## Cs3KO6Rb2 (Imm2), +2.4% (001) biaxial strain, out-of-plane dimension fixed
vdW-DF-C09 results
calculated Eg^dir: 1.604 eV